Calculated properties

At the DFT (PBE) level, LiPb<sub>2</sub>O<sub>6</sub>I (space group Fm-3m) shows an electron effective mass m* of 0.87 m0.

At the DFT (PBE) level, hexagonal CsBa2AsBr2 (space group P-6m2) shows an electron effective mass m* of 0.30 m0.